{"compound": "[Ni(C4H5O6)(H2O)4]⁺ cation in water", "system": "octahedral, triplet, ligand bound by 1 alcohol OH and 1 carboxyl O, protonated at alcohol O, carboxyl O and coordinated alcohol O; ligand, in any protonation state: L-tartrate", "method": "B3LYP-D4/C-PCM with no outer waters", "distance from the most positive H to its bonded O atom [Å]": 0.972, "E_ZPE [kJ/mol]": 532.7, "coordination number of Ni": 6}
{"compound": "α-Al2O3", "space_group": "R-3c", "system": "Se on O's site, net spin 1 μB at charge +3 and 0 μB at charge +2, in a metastable form at charge +3", "method": "DFT-r2SCAN", "remark": "one charge is never the lowest (negative U); this method missed its lab check", "(3+/2+) defect level above the top of the valence band [eV]": 0.51, "(3+/2+) defect level below the bottom of the conduction band [eV]": 6.64}